Simulation summary

## electron ionization of gaseous Ru(OH)$_{4}$ with neutral loss of Ru(OH)$_{3}$ to leave OH⁺ and 2 free electrons
r2SCAN-D4//ωB97X-D3(BJ) results
remark: not checked against measurements
thermochemical threshold energy at 0 K: 15.99 eV